We ran r2SCAN on an O atom (neighbours Zn at 2.02 Å (which has 4 O), In at 2.07 Å (6 O), Zn at 2.14 Å (5 O), In at 2.18 Å (4 O); 5.28 Å from the defect) at an O vacancy holding one H (charge 0; as H on metal; the missing O was bonded to 2 Ga and 1 Zn; nearest metals Ga at 1.7 Å, Zn at 2.0 Å, Ga at 2.3 Å, Zn at 3.0 Å and Zn at 3.4 Å) in InGaZnO<sub>4</sub> (amorphous, low density, 5.24 g/cm³) (remark: a learned potential made the glass; it may ionize in a larger cell; this form is never the stable one in HSE06) and found that its l = 0 component of the spin population in the atom's PAW augmentation sphere is 0.008 electrons and its on-site p spin magnetisation within the PAW radius is 0.073 electrons.

We ran r2SCAN on an O atom (neighbours Ga at 1.78 Å (which has 3 O), Ga at 1.92 Å (5 O), Ga at 1.94 Å (5 O); 3.02 Å from the defect) at an O vacancy with one H 2.1 Å away (charge 0; as H on metal; the missing O was bonded to 3 Ga; the metals nearest to the vacant site are Ga at 1.1 Å, Ga at 1.8 Å, Ga at 3.0 Å, Ga at 3.5 Å and Ga at 3.7 Å) in a-Ga<sub>2</sub>O<sub>3</sub> (remark: a learned potential made the glass; this form is never the stable one in HSE06) and found that its l = 0 component of the spin population in the atom's PAW augmentation sphere is 0.005 electrons and its on-site p spin magnetisation within the PAW radius is 0.070 electrons.

We ran HSE06 on r2SCAN geometries on a Ga atom (neighbours O at 1.89, 1.91, 1.95, 1.98 and 1.99 Å; nearest metal Zn at 2.76 Å; 4.26 Å from the defect) at an O vacancy holding one H (charge 0; as H on metal; the missing O was bonded to 1 Ga and 3 Zn; nearest metals Ga at 2.0 Å, Zn at 2.0 Å, Zn at 2.3 Å, Zn at 2.4 Å and Ga at 3.6 Å) in amorphous Ga-Zn oxide (Ga:Zn = 1:2) (remark: a learned potential made the glass; this form is never the stable one in HSE06) and found that its l = 0 component of the spin population in the atom's PAW augmentation sphere is 0.002 electrons, its on-site p spin magnetisation within the PAW radius is 0.001 electrons and its local d spin magnetization in the PAW sphere is 0.001 electrons.

When a Ga atom (neighbours O at 1.84, 1.84, 1.85 and 1.95 Å; H at 1.96 Å; nearest metal Zn at 2.84 Å; 1.96 Å from the defect) at an O vacancy with one H 2.5 Å away (charge 0; as H on metal; the missing O was bonded to 1 Ga and 2 Zn; the metals nearest to the vacant site are Ga at 1.6 Å, Zn at 1.7 Å, Zn at 2.3 Å, Ga at 3.2 Å and Ga at 3.4 Å) in a-GaZnO (Ga:Zn = 1:1) is calculated with r2SCAN (remark: a learned potential made the glass; this form is never the stable one in HSE06), the l = 0 component of the spin population in the atom's PAW augmentation sphere is -0.001 electrons, the on-site p spin magnetisation within the PAW radius is 0.001 electrons and the local d spin magnetization in the PAW sphere is 0.003 electrons.

When an O atom (neighbours Zn at 1.91 Å (which has 4 O), Zn at 1.97 Å (4 O), In at 2.15 Å (5 O), In at 2.36 Å (6 O); 2.5 Å from the defect) at an O vacancy with one H 3.5 Å away (charge 0; as H on metal; the missing O was bonded to 1 In, 1 Ga and 2 Zn; the metals nearest to the vacant site are In at 1.7 Å, In at 2.2 Å, In at 2.3 Å, Zn at 2.9 Å and Ga at 3.4 Å) in amorphous mixed oxide of indium, gallium and zinc in the atomic proportions 4:2:3 is calculated with HSE06 on r2SCAN geometries (remark: a learned potential made the glass; this form is never the stable one in HSE06), the l = 0 component of the spin population in the atom's PAW augmentation sphere is 0.003 electrons and the on-site p spin magnetisation within the PAW radius is 0.038 electrons.

When a Ga atom (neighbours O at 1.82, 1.83, 1.87 and 1.90 Å; nearest metal Zn at 2.83 Å; 4.61 Å from the defect) at an O vacancy holding one H (charge 0; as H on metal; the missing O was bonded to 4 Zn; nearest metals Zn at 1.9 Å, Zn at 1.9 Å, Zn at 2.2 Å, Zn at 2.7 Å and Zn at 2.9 Å) in a-GaZnO (Ga:Zn = 1:5) is calculated with r2SCAN (remark: a learned potential made the glass; it may ionize in a larger cell; this form is never the stable one in HSE06), the l = 0 component of the spin population in the atom's PAW augmentation sphere is 0.003 electrons, the on-site p spin magnetisation within the PAW radius is 0.002 electrons and the local d spin magnetization in the PAW sphere is 0.000 electrons.

We ran LAK on r2SCAN geometries on an O atom (neighbours In at 2.10 Å (which has 6 O), In at 2.22 Å (4 O), In at 2.32 Å (6 O), In at 2.36 Å (6 O); 2.91 Å from the defect) at an O vacancy with one H 2.4 Å away (charge 0; as H on metal; the missing O was bonded to 1 In and 2 Ga; the metals nearest to the vacant site are In at 1.8 Å, In at 2.4 Å, Ga at 2.6 Å, Zn at 3.0 Å and Ga at 3.5 Å) in amorphous mixed oxide of indium, gallium and zinc in the atomic proportions 2:1:1 (remark: a learned potential made the glass; this form is never the stable one in HSE06) and found that its l = 0 component of the spin population in the atom's PAW augmentation sphere is 0.008 electrons and its on-site p spin magnetisation within the PAW radius is 0.122 electrons.

When an O atom (neighbours Ga at 1.93 Å (which has 4 O), Ga at 1.97 Å (5 O), Ga at 1.99 Å (3 O), Zn at 2.07 Å (4 O); 3.2 Å from the defect) at an O vacancy holding one H (charge 0; as H on metal; the missing O was bonded to 3 Ga; nearest metals Ga at 1.7 Å, Ga at 2.0 Å, Ga at 2.0 Å, Zn at 3.5 Å and Ga at 3.5 Å) in a-GaZnO (Ga:Zn = 2:1) is calculated with LAK on r2SCAN geometries (remark: a learned potential made the glass; this form is never the stable one in HSE06), the l = 0 component of the spin population in the atom's PAW augmentation sphere is 0.006 electrons and the on-site p spin magnetisation within the PAW radius is 0.036 electrons.

We ran HSE06 on r2SCAN geometries on an O atom (neighbours Ga at 1.87 Å (which has 3 O), In at 2.14 Å (5 O), In at 2.28 Å (6 O), In at 2.49 Å (5 O); 2.58 Å from the defect) at an O vacancy with one H 3.4 Å away (charge 0; as H on metal; the missing O was bonded to 2 In and 2 Ga; the metals nearest to the vacant site are Ga at 1.9 Å, In at 2.0 Å, Zn at 2.2 Å, Ga at 2.9 Å and Zn at 3.7 Å) in amorphous In-Ga-Zn oxide (In:Ga:Zn = 3:2:1) (remark: a learned potential made the glass; this form is never the stable one in HSE06) and found that its l = 0 component of the spin population in the atom's PAW augmentation sphere is 0.009 electrons and its on-site p spin magnetisation within the PAW radius is 0.126 electrons.

We ran LAK on r2SCAN geometries on an H atom (neighbours Zn at 1.69 Å (which has 3 O), Zn at 1.75 Å (4 O); nearest O at 2.57 and 2.82 Å) at an O vacancy with one H 4.7 Å away (charge 0; as H on metal; the missing O was bonded to 1 In and 2 Zn; the metals nearest to the vacant site are In at 1.6 Å, Zn at 2.2 Å, Zn at 2.4 Å, Zn at 3.1 Å and Ga at 3.4 Å) in amorphous mixed oxide of indium, gallium and zinc in the atomic proportions 1:1:2 (remark: a learned potential made the glass; it may ionize in a larger cell; this form is never the stable one in HSE06) and found that its l = 0 component of the spin population in the atom's PAW augmentation sphere is 0.003 electrons.